At the r2SCAN level, BiSi2O4 [C2] shows a density of 4.59 g/cm³, an energy above competing phases of 42 meV/atom, a cohesive energy of 5.83 eV/atom and a states at Fermi level of 0.02 per eV per atom. According to r2SCAN, MnNaK2H6 [Fm-3m] has a density of 2.11 g/cm³, an energy above competing phases of -5 meV/atom and a cohesive energy of 2.24 eV/atom. According to r2SCAN+U, FeF3 [P63/mmc] has a density of 3.25 g/cm³ and an energy above competing phases of 152 meV/atom. Measurements on FeF3 (hexagonal) find a density of 3.52 g/cm³. At the r2SCAN+rVV10 level, Mg3AgSb3 [R-3m] shows a density of 5.18 g/cm³, an energy above competing phases of 53 meV/atom, a cohesive energy of 2.73 eV/atom and a states at Fermi level of 0.16 per eV per atom.